First-principles data

At the LDA on r²SCAN+rVV10 geometries level, a vacuum-separated ZrO2 (100) slab containing 8 cation planes and constructed from the tetragonal structure (space group P42/nmc) (orientation given for a 3.6 × 3.6 × 5.2 Å bulk cell, each surface carrying 3 adsorbed H2O per 37 Å²) (remark: not checked against measurements; it may have no barrier to the lower form; only metastable) shows an E − E_ref (ref.: bulk monoclinic P21/c with isolated H2O at 0 K) of -80.6 meV per cation.